Simulation summary

With rev-vdW-DF2+U, we obtain for GeSnO3 in Pm-3m a calculated band gap of 1.73 eV. With SevenNet-0 (machine-learned potential), we obtain for Co₈NiAg intermetallic in P3m1 a lowest optical phonon at the zone centre (negative if imaginary) of 32.26 cm⁻¹. With r2SCAN meta-GGA, we obtain for titanium tantalum niobium carbide (Ti₂Ta₂Nb₂C₃) in C2/m ((001) biaxial strain, ε = +1.5%) a volume of 14.0 Å³/atom. With rVV10, we obtain for C₁₄H₁₂Ag₂F₆N₄S₄ in P-1 a hole mass (harmonic mean over directions) of 4.087 m_e, a shear modulus (Hill average) of 4.34 GPa, a Young's modulus (Hill average) of 11.82 GPa and a Poisson's ratio (Hill average) of 0.363. Calculations on SrPdCu₄ intermetallic in P-6m2 ((0001) biaxial strain, ε = +0.75%) with r2SCAN meta-GGA yield a lattice constant a of 5.274 Å, a lattice constant c of 4.087 Å, a density of 7.560 g/cm³, a mean distance to the nearest neighbour of 2.617 Å, a shortest distance from Pd to its first shell of neighbours of 2.576 Å and a longest distance from Pd to its first shell of neighbours of 2.576 Å. Calculations on lutetium germanide (LuGe) in Cmcm with HISS yield a volume of 21.1 Å³/atom. With HSE03, we obtain for palladium silicide (PdSi₂) in Fm-3m a calculated band gap of 0.00 eV. With vdW-DF-cx, we obtain for LaOsSbO₆ in P312 a volume of 14.4 Å³/atom. With DFT (PBEsol), we obtain for ordered Ta₀.₅Nb₀.₅MnNi₂ in P4/mmm ([001] axis strained uniaxially by +1%) a magnetic moment of 0.57 μB/atom. Calculations on YbNiIn₂ intermetallic in Cmcm ([010] axis strained uniaxially by -3%) with r2SCAN meta-GGA yield a uniaxial stress, positive in tension of -2.405 GPa. With r2SCAN+D3(BJ), we obtain for hafnium telluride (HfTe₂) in P6₃mc a volume of 31.2 Å³/atom. With r2SCAN meta-GGA, we obtain for ZnSnAsP in I2₁2₁2₁ ([100] axis strained uniaxially by +1.2%) an electron effective mass of 0.06 m_e. With SevenNet-0 (machine-learned potential), we obtain for Fe5GaZn2 in P4/mmm a shear modulus (Hill average) of 49.83 GPa, a Young's modulus (Hill average) of 135.2 GPa, an elastic constant C11 of 243.4 GPa, an elastic constant C12 of 97.37 GPa, an elastic constant C13 of 133.4 GPa and an elastic constant C33 of 198.1 GPa. With HSE06 hybrid DFT, we obtain for barium lutetium ruthenium oxide (Ba₂LuRuO₆) in P4/mmm a calculated band gap of 0.00 eV. With r2SCAN meta-GGA, we obtain for Ta4AuC2As in P-6m2 (+0.8% biaxial strain in the (0001) plane) a volume of 14.7 Å³/atom. With DFT (PBEsol), we obtain for Ca₂BiSbO₆ in C2/m (cell parameters taken from Ba₂BiSbO₆) a mean distance to the nearest neighbour of 2.170 Å and a mean distance from the Ca site to its 12 nearest neighbours of 3.042 Å. With N12, we obtain for barium lanthanum iridium oxide (Ba₂LaIrO₆) in C2/m ((001) biaxial strain, ε = +1%) a magnetic moment of 0.20 μB/atom. With PET-MAD-S 1.6 (machine-learned potential), we obtain for magnesium copper selenide (MgCuSe₂) in P-6m2 a shear modulus (Hill average) of 14.53 GPa, a Young's modulus (Hill average) of 40.35 GPa, an elastic constant C11 of 80.54 GPa, an elastic constant C12 of 67.10 GPa, an elastic constant C13 of 29.31 GPa and an elastic constant C33 of 129.4 GPa. Calculations on NbCoCu₄ intermetallic in F-43m with HSE06 hybrid DFT (remark: doubtful: a missing or small moment may come from starting with too little spin, or none) yield a lowest optical phonon at the zone centre (negative if imaginary) of 63.50 cm⁻¹. Calculations on hafnium thallium carbide (Hf₂TlC) in P6₃/mmc (ε = +3% along [0001], all other strain components zero) with DFT-LDA yield a density of states within about 0.2 eV of the Fermi level of 0.248 states/eV per atom. With GW (G0W0 from HSE06), we obtain for yttrium scandium copper telluride (YScCu₂Te₄) in P2/m a calculated smallest direct gap of 1.416 eV and a median energy of the optical transitions of 4.156 eV. With r2SCAN meta-GGA, we obtain for titanium platinum cobalt germanide (TiPt₂CoGe₂) in P-6m2 (at a pressure of 9 GPa) a magnetic moment of 0.34 μB/atom. Calculations on BaPb2Te3 in P-3m1 (+0.5% biaxial strain in the (0001) plane) with MACE-MPA-0 (machine-learned potential) yield an energy relative to the unstrained cell of 0.298 meV/atom and a mean in-plane stress, positive in tension of 0.259 GPa. With HSE03, we obtain for PtNiAl2 in P4/mmm a calculated band gap of 0.00 eV.